First-principles data

α-cristobalite SiO2(101) surface with 4.9 single silanol groups per nm², C atom (in C4H12NO3Si; bonded to 3 H and Si; one of 2 alike) of the adsorbed product of the step O-SiMe2(NMe2)* + O3 → O-SiMe2(NMeCH2-OOOH)* (earlier: SiMe2(NMe2)2 binds at O-H and loses NMe2 as HNMe2), coverage 0.61 per nm² / PBEsol ΔSCF on r2SCAN+rVV10 geometries (remark: not checked against measurements; the product may have lower forms) / C 1s BE shift referenced to C attached to 3 H and one Si in BDMADMS vapor 0.19 eV
amorphous oxide with a metal composition of In:Ga:Zn = 10:1:1, O atom (neighbours Zn at 1.99 Å (which has 4 O), In at 2.17 Å (5 O), In at 2.28 Å (6 O), In at 2.38 Å (6 O); 2.6 Å from the defect) at an O vacancy (charge +2; the missing O was bonded to 3 In; nearest metals In at 2.4 Å, In at 2.6 Å, In at 2.9 Å, In at 2.9 Å and Zn at 3.2 Å) / LAK with a full core hole on r2SCAN geometries (remark: such values missed their lab check; a learned potential made the glass) / O K-edge XANES onset shift (same atom, with defect minus without) -0.21 eV / defect-induced shift of the same atom's O K-edge absorption centroid -0.45 eV
beta-gallium oxide [C2/m], N_i center, in the lowest form on its migration path / r²SCAN (remark: a rival form or path lies close; not checked against measurements) / relaxation volume in charge state +3 with the Fermi level at the valence band maximum 9.9 Å3 / relaxation volume for q = +3, EF at the CBM 31.5 Å3
dissociation of WCl6 into WCl5 and Cl in the gas phase / CCSD(T)//ωB97X-D3(BJ) (remark: not checked against measurements; some of this molecule's thresholds have a large triples correction) / BDE(0 K) 2.06 eV